Simulation summary

Formula, Symmetry, Case, Method, Result, lab value
alpha-GeTe, "R3m, no. 160", -, r²SCAN+rVV10, theoretical VBM–CBM gap 0.52 eV, "optical gap 0.8 eV (crystalline, approximate absorption edge, probably Burstein-shifted above the true gap)"
ZrVSi, P4/nmm, reaction: uptake_O2, the RPA on a reaction (on r²SCAN's orbitals), RPA energy release (−ΔE) for the O2 uptake reaction 10.09 eV per molecule, -
Cu2GeSeS2, Cc, -, HSE06, theoretical VBM–CBM gap 1.05 eV, -
As2Rb2Sn, "Ibam, no. 72", -, "the study of doping limits (r²SCAN+rVV10, against HSE06's band edges)", "depth of the n-type pinning level below the bottom of the conduction band -0.26 eV; VBM-referenced Fermi energy at the hole-doping limit -0.27 eV; lower of the two doping limits, each measured into the gap from its band edge -0.27 eV", -
Li3PS4, "I-42m, no. 121", -, r²SCAN, ρ 1.91 g cm⁻³; signed distance to the hull of all other phases (positive above) 10 meV/atom; cohesive energy 3.55 eV/atom, -
Cr8LuO48Te8Y7, "P-1, no. 2", (001) surface plane, r²SCAN+U, surface formation energy 1.51 J m-2, -
Cu2SSe3SiZn, "Cm, no. 8", -, HSE06, theoretical smallest valence-to-conduction band separation at the same k-point 1.78 eV, -
Ge5Te7, C2/m, -, r²SCAN+rVV10, net spin moment 0.00 μ_B/atom, -